{"formula": "intermetallic Ca8Mg2Rh", "case": "slab cut parallel to the (001) plane, roughly 13 angstroms thick, using the ordered phase's crystallographic axes", "xc": "PBEsol", "a-axis lattice constant [Å]": 5.682, "lattice parameter b [Å]": 18.74, "mean nearest-neighbor separation [Å]": 3.068, "vertical height h between the lowest and highest atoms [Å]": 11.88}
{"formula": "L21 TiCu2Al", "case": "Sb substituting for Cu, substituted fraction x = 1/16", "xc": "r2SCAN", "remark": "doubtful", "substitutional energy [eV]": 2.25}